formula  system  method  remark  pK_a at 25 °C
reaction [Cr(H2PO4)(H2O)5]²⁺ ⇌ [Cr(HPO4)(H2O)5]⁺ + H⁺ in aqueous solution  ligand, in any protonation state: phosphate  LC-ωPBE-D3(BJ)/SMD//B3LYP-D4 with no outer waters and a literature proton hydration energy  the same calculation in ωB97M-V/SMD missed its lab check; the method's mean absolute error on like measurements is 4.1 log units  -1.2
dissociation C2H5NO2 ⇌ C2H4NO2⁻ + H⁺ in water  ligand, in any protonation state: acetohydroxamate  r²SCAN-D4/SMD//B3LYP-D4 with 12 explicit outer waters  the method's mean absolute error on like measurements is 2.0 log units  4.7